First-principles data

crystal  space group  functional  remark  bulk over shear modulus  longitudinal sound speed [km/s]  transverse sound speed [km/s]  mean sound speed [km/s]  Debye temperature [K]  minimum lattice thermal conductivity [W/(m K)]
tetragonal LaCoSn3  I4mm, #107  DFT (r2SCAN)  metallic, and in good metals electrons carry most of the heat  2.21  4.04  2.15  2.40  248  0.56